[r²SCAN+rVV10] BaMo6Te6 (space group P-6, No. 174): absorption cross section per unit volume of a small sphere in water from 400 to 700 nm = 6.9 μm²/μm³, absorption cross section per unit volume of a small sphere in water from 700 to 1350 nm = 1.7 μm²/μm³
[r²SCAN+rVV10] BiIn2Se4 (space group I4/m): electron effective mass m_n* (density of states) = 2.6 m0, N_C (300 K) = 1.1e+20 cm^-3, energy difference from the first conduction band to the next with the same spin = 0.61 eV, m_h = 2.2 m0, m*_DOS,h = 3.0 m0, N_v at 300 K = 1.3e+20 cm^-3
[DFT (r2SCAN)] Ti2Ni3Rh3 (space group Pmmm, No. 47): shortest Ni–Ni distance = 2.57 Å, distance between the nearest nickel and rhodium atoms = 2.59 Å, distance between the nearest titanium and rhodium atoms = 2.59 Å
[r²SCAN+rVV10] Rb3InNp2S6 (space group C2/m, No. 12): distance between the nearest indium and sulfur atoms = 2.71 Å, distance between the nearest neptunium and sulfur atoms = 2.83 Å, distance between the nearest rubidium and sulfur atoms = 3.29 Å
[r²SCAN+U shifted to the HSE06 gap] RbNiSbF6 (space group P3): photon energy at which the direct absorption coefficient reaches 1 μm⁻¹ = 5.41 eV, theoretical onset–gap separation (E_onset − E_gap) = 0.04 eV, photon energy at which the direct absorption coefficient reaches 10 μm⁻¹ = 6.36 eV, α_dir(589 nm) = 0.00 per μm, theoretical maximum power conversion efficiency of a 0.5 μm thick solar cell from direct absorption = 0.0 %
[r²SCAN+rVV10 shifted to the HSE06 gap] C17H14N4S (space group P2_1, No. 4): index of refraction at 589 nm for light polarized 11° from the c-axis = 1.87, refractive index at 589 nm in a direction 29° from the a axis = 2.15, refractive index at 589 nm for light polarized along b = 2.24
[r²SCAN + SOC] Li4HgAs2 (space group R-3m, No. 166): magnitude of the valence-band spin splitting = 0.00 meV, spin-splitting parameter α of the valence band = 0.00 eV Å, conduction-band spin splitting = 0.00 meV, linear spin-splitting coefficient of the conduction band = 0.00 eV Å
[DFT (r2SCAN)] Ba2CuWO6 (space group C2/m, No. 12): conduction-band effective mass along b = 6.5 m0
[DFT (r2SCAN)] Ba2CaF8 (space group C2/m, No. 12): spin polarization P of the electric current = -100 %
[DFT (r2SCAN)] phase III TlNO3: E_f = -0.59 eV per atom; vs measured: formation enthalpy = -58.2 kcal/mol (298 K)
[r²SCAN+U+rVV10] Cs3Cr2SnCl9 (space group C2, No. 5): Cr-site V_zz = -4.83 ×10²¹ V/m², EFG asymmetry parameter η at the Cr site = 0.46, unsigned quadrupole coupling constant (QCC) of Cr = 17.5 MHz, position of the highest-frequency peak in the chromium NQR spectrum = 9.07 MHz, Sn-site V_zz = 6.70 ×10²¹ V/m², EFG asymmetry parameter η at the Sn site = 0.92
[r²SCAN shifted to the HSE06 gap] Ac2CrO6 (space group C2/c): photon energy at which the direct absorption coefficient reaches 1 μm⁻¹ = 3.16 eV, theoretical onset–gap separation (E_onset − E_gap) = 0.09 eV, photon energy at which the direct absorption coefficient reaches 10 μm⁻¹ = 3.35 eV, α_dir(589 nm) = 0.00 per μm, theoretical maximum power conversion efficiency of a 0.5 μm thick solar cell from direct absorption = 3.0 %
[DFT (r2SCAN)] Pd2PtZn3 (space group P4/mmm): imaginary dielectric function ε_2 (interband only) at 3 eV = 9.2, imaginary dielectric function ε_2 (interband only) at 5 eV = 6.7
[r²SCAN+rVV10] K2CeBr4F2 (space group C2/m, No. 12): energy offset between the first and second valence bands = 0.31 eV
[DFT (r2SCAN)] FeIrZn (space group Imm2): magnetic moment at the Fe site = 3.21 μB, magnetic moment at the Ir site = 0.60 μB
[DFT (r2SCAN)] FeCo4 (space group R-3m, No. 166): lightness in the CIE L*a*b* color space = 76, a* coordinate in CIELAB color space = 1, CIELAB yellow-blue coordinate b* = -4, colour coordinate C* (CIELAB) = 4